Computed values

surface obtained by adding 5.1 HBr units per nm² to clean Si(100) with p(2×2) dimer buckling, recoil ejection of SiH2 from the surface, individual trajectory after a 6.18 eV surface-normal kick toward the vacuum on SiH<sub>2</sub> as a whole, linked to the slab by 2 Si–Si bonds, its Si located 2.05 Å below the uppermost atom, 1.18 nm² cell at 0 K by r2SCAN molecular dynamics -> atomic-sphere magnetic moment of the SiH<sub>2</sub> group at t = 8.63 fs 0.00 μB, atomic-sphere magnetic moment of the SiH<sub>2</sub> group at t = 18.73 fs 0.00 μB, atomic-sphere magnetic moment of the SiH<sub>2</sub> group at t = 31.42 fs 0.00 μB, atomic-sphere magnetic moment of the SiH<sub>2</sub> group at t = 48.87 fs 0.01 μB, atomic-sphere magnetic moment of the SiH<sub>2</sub> group at t = 75.27 fs 0.01 μB, atomic-sphere magnetic moment of the SiH<sub>2</sub> group at t = 106.07 fs 0.00 μB